Simulation summary

| Formula | Symmetry | System | Method | Remark | Mean electron effective mass [m_e] | observed |
|---|---|---|---|---|---|---|
| WMoS3Se | Pm | sheet, 2 layers | optB86b-vdW | doubtful | 0.52 | - |
| InGaAlAs3 | No. 44 | - | rSCAN | - | 0.07 | - |
| ordered W0.25Mo0.75Se0.25S1.25Te0.5 | No. 6 | - | optB88-vdW | doubtful: the gap is so narrow that the bands may be inverted | 0.69 | - |
| PbGeSi4N8 | No. 6 | - | GFN1-xTB (tight binding) | - | 1.53 | - |
| ordered Ba0.5Sr0.5Zr0.5Ti0.5O3 | No. 6 | - | AM05 | - | 0.58 | - |
| Ga3AlInAsSb4 | Cm | - | r²SCAN+rVV10 | - | 0.04 | - |
| La2ScAlO6 | R-3 | - | optB88-vdW | doubtful | 3.17 | - |
| HfPb2Si3N8 | No. 6 | - | GGA-PBEsol | - | 0.38 | - |
| LiNbS3 | No. 148 | - | GGA-PBEsol | - | 0.84 | - |
| ordered Mg0.2Zn0.8Se0.2Te0.8 | No. 44 | - | GGA-PBE | - | 0.10 | - |
| ordered Sn0.5Ge0.5Bi2Te4 | No. 12 | - | DFT-LDA | - | 0.11 | - |
| Mo2S2SeTe | Cm | - | GLLB-SC | doubtful | 0.57 | - |
| Sc2Ge2Se2S3 | No. 156 | - | DFT-LDA | - | 0.34 | - |
| ordered Sn0.5Si0.25Ge0.25O2 | No. 71 | - | r²SCAN | - | 0.26 | - |
| NaAg3Li4Se4 | No. 215 | - | GGA-PBE | - | 0.12 | - |
| B6N3AsP2 | P31m | - | mBJ | doubtful | 0.31 | - |
| LuSc3Ga2Al2O12 | R3 | - | GGA-PBE | - | 0.54 | - |
| Ba3SrTaNbO9 | P3m1 | - | GGA-PBE | - | 0.96 | - |
| ordered Cs0.5Li0.5Br0.5Cl0.5 | No. 129 | - | GGA-PBE | - | 0.40 | - |
| CdIn2Se3S | P1 | - | GGA-PBEsol | - | 0.12 | - |
| HfZrSn2S8 | Pm | sheet, 2 layers | optB88-vdW | - | 0.64 | - |
| Ga2LuScO6 | No. 8 | - | GGA-PBEsol | - | 0.34 | - |
| GeZrO4 | P4/nbm | - | GGA-PBE | - | 1.05 | - |
| As2Se3 | C2/m | sheet, 1 layer | PBE+D3(BJ) | - | 0.12 | - |
| MgCd2Cl6 | No. 162 | 2D sheet, 2-layer slab | revPBE+D3(BJ) | - | 0.57 | - |
| ZrSn2S6 | - | sheet | GGA-PBEsol | - | 0.62 | - |
| ε-indium monoselenide | - | - | vdW-DF2 | doubtful: the gap is so narrow that the bands may be inverted | 0.05 | InSe (phase not stated): electron mass 0.143 m_e |
| ordered Al0.25In0.75As0.25Sb0.75 | No. 160 | - | r²SCAN | - | 0.03 | - |
| ordered InSe0.5S0.5 | No. 186 | - | PBE+D3(BJ) | - | 0.11 | - |
| ordered Mg0.5Zn0.5Al4HfN6 | No. 8 | - | GGA-PBEsol | - | 0.40 | - |
| Ge2Bi2Se5 | No. 164 | - | DFT-LDA | - | 0.14 | - |
| SnGeSe2 | P21/m | - | SCAN | - | 0.22 | - |